compound; symmetry; system; functional; remark; result
ordered W0.5Mo0.5N; Pnnm, no. 58; -; LDA; doubtful: the cells may differ in a second way, such as a distortion that only some of them made, so their differences needn't come from the stated change; "density of states within about 0.4 eV of the Fermi energy 0.430 states/eV per atom; total-energy difference E − E(ordered Cm) 5.242 meV atom⁻¹"
lithium niobite; P3m1, no. 156; -; LDA; -; density of states within about 0.4 eV of the Fermi energy 0.265 states/eV per atom
PbSi2C2Sn; P3m1, no. 156; -; rev-vdW-DF2; doubtful; density of states within about 0.4 eV of the Fermi energy 0.241 states/eV per atom
RbAu4In6; P-6m2; -; PBEsol; -; density of states within about 0.4 eV of the Fermi energy 0.327 states/eV per atom
GaIn3N2As2; P-4m2, no. 115; (100) plane strained biaxially by +2%; PBE+D3; -; density of states within about 0.4 eV of the Fermi energy 0.185 states/eV per atom
ZrTiGeSi3; C222, no. 21; -; PBEsol; -; density of states within about 0.4 eV of the Fermi energy 0.347 states/eV per atom
Mo8Ti2ZrHf; P3m1, no. 156; -; PBE; -; density of states within about 0.4 eV of the Fermi energy 0.769 states/eV per atom
CuAgRbBr4; P42/mmc, no. 131; (100) plane strained biaxially by +2%; r2SCAN+D3(BJ); -; density of states within about 0.4 eV of the Fermi energy 0.177 states/eV per atom
WCo2Al; Fm-3m; no spin; LDA; doubtful; density of states within about 0.4 eV of the Fermi energy 1.291 states/eV per atom
Al2Mo3Ti3C4; P3m1, no. 156; -; r²SCAN; -; density of states within about 0.4 eV of the Fermi energy 0.409 states/eV per atom
NbWGe2Si2; Amm2, no. 38; -; PBEsol; -; density of states within about 0.4 eV of the Fermi energy 0.297 states/eV per atom
CuCo8NbTi2; Pmm2, no. 25; (001) plane strained biaxially by -2%; r²SCAN; -; "density of states within about 0.4 eV of the Fermi energy 1.251 states/eV per atom; energy difference ΔE with respect to the unstrained lattice 11.56 meV atom⁻¹; average in-plane stress (tensile positive) -7.973 GPa"
AuAsS; Pnma, no. 62; -; PBEsol; -; density of states within about 0.4 eV of the Fermi energy 0.196 states/eV per atom
bismuth diselenide; Pa-3, no. 205; -; PBE; doubtful; density of states within about 0.4 eV of the Fermi energy 0.805 states/eV per atom
Zr4Hf4C3N5; Cm, no. 8; +1.8% shear, axes [100] and [010]; r2SCAN+SOC; -; density of states within about 0.4 eV of the Fermi energy 0.248 states/eV per atom
delta-MoN; P63mc; +0.75% biaxial strain in the (0001) plane; r²SCAN; -; "density of states within about 0.4 eV of the Fermi energy 0.357 states/eV per atom; energy difference ΔE with respect to the unstrained lattice 1.984 meV atom⁻¹; average in-plane stress (tensile positive) 4.418 GPa"
Si7C9; Pmm2, no. 25; -; rVV10; -; density of states within about 0.4 eV of the Fermi energy 0.074 states/eV per atom
ordered HfSe1.4Te0.6; P3m1, no. 156; +1.12% shear, axes [11-20] and [0001]; PBE+D3(BJ); -; "density of states within about 0.4 eV of the Fermi energy 0.189 states/eV per atom; energy difference ΔE with respect to the unstrained lattice 0.154 meV atom⁻¹; shear stress 0.179 GPa"
Li10CdCa; P6/mmm, no. 191; -; LDA; doubtful; density of states within about 0.4 eV of the Fermi energy 0.511 states/eV per atom
Ti8C5; R-3m, no. 166; (0001) plane strained biaxially by -3.6%; LDA; -; "density of states within about 0.4 eV of the Fermi energy 0.494 states/eV per atom; energy difference ΔE with respect to the unstrained lattice 47.34 meV atom⁻¹; average in-plane stress (tensile positive) -18.75 GPa"
Ti3TaCo12; R-3m; +2.4% biaxial strain in the (0001) plane; PBE; -; density of states within about 0.4 eV of the Fermi energy 1.248 states/eV per atom
ZrTiAs2; P3m1; P3m1 order with 32% unlike pairs; PBEsol; -; "density of states within about 0.4 eV of the Fermi energy 0.430 states/eV per atom; energy relative to the P-6m2 ordering with 27% unlike pairs 1.633 meV atom⁻¹"
WNbSe4; P-3m1, no. 164; (0001) plane strained biaxially by -2.4%; r2SCAN+rVV10; -; density of states within about 0.4 eV of the Fermi energy 0.387 states/eV per atom
Ti3VO8; C2/m; -; WC; doubtful; "density of states within about 0.4 eV of the Fermi energy 0.283 states/eV per atom; spin polarization around the Fermi energy 84.98 %"